Compound, Space group, System, Theory, Remark, ΔE_sub [eV]
SiO2, "P21/c, #14", "Ge substituting for Si (Ge(Si)) (site 3 of 4), 1 out of 16", DFT (LDA), doubtful: it includes the strain energy of another functional's geometry, 4.08
BaSr4InAl5, P-6m2, "Ga substituting for Al (3-fold site), 1 in 20", PET-OMAD-S (machine-learned potential), -, -0.52
ordered HfS0.75Se1.25, "P3m1, #156", "Te substituting for Se (Te(Se)) (site 4 of 5), 1 out of 20", rVV10, -, 0.91
Y3Cu3Sb4, "I-43d, #220", "S substituting for Sb (S(Sb)), 1 out of 16", hybrid DFT (HSE06), doubtful, 0.33
Mg2NiGa8, "Cmmm, #65", "Pb substituting for Ga (Pb(Ga)) (site 2 of 3), 1 out of 24", N12, doubtful: it includes the strain energy of another functional's geometry, 0.96
Hf2InN, "R-3m, #166", "O substituting for N (O(N)), 1 out of 7", hybrid DFT (HSE06), doubtful: it includes the strain energy of another functional's geometry, -0.48
PtCoO2 delafossite, -, "Ga substituting for Pt (Ga(Pt)), 1 out of 7", DFT (r2SCAN), -, -1.43
wurtzite ZnS, "P63mc, #186", "Ca substituting for Zn (Ca(Zn)), 1 out of 18", SevenNet-l3i5 (machine-learned potential), -, -1.71
β-NaFeO2-type MgSiN2, -, "Sn substituting for Si (Sn(Si)), 1 out of 8", MACE-MPA-0+D3(BJ) (machine-learned potential), -, 4.01
Ba5Hf4S13, "I4/mmm, #139", "Pb substituting for Ba (Pb(Ba)) (site 2 of 3), 1 out of 10", DFT-PBEsol, -, 4.41
TiAgZn6, "P4/mmm, #123", "Zr substituting for Ti (Zr(Ti)), 1 out of 4", DFT (r2SCAN), -, -0.26
Sc4Zn, "I4/mmm, #139", "Cd substituting for Zn (Cd(Zn)), 1 out of 5", optPBE-vdW, -, 0.29
ordered In0.25Ga0.75As0.25Sb0.75, "Pm, #6", "Ge substituting for Sb (Ge(Sb)) (site 2 of 3), 1 out of 12", DFT (r2SCAN), -, 0.50
ordered Ga0.25Al0.75As0.5Sb0.5, "P-4m2, #115", "Sn substituting for Ga (Sn(Ga)), 1 out of 4", r²SCAN+SOC, -, 1.50
SrSnO3, "Imma, #74", "Ba substituting for Sr (Ba(Sr)), 1 out of 6", DFT (r2SCAN), -, 0.18
anticotunnite Li2O, -, "Si substituting for Li (Si(Li)) (4-fold site), 1 out of 32", DFT-PBEsol, -, 3.97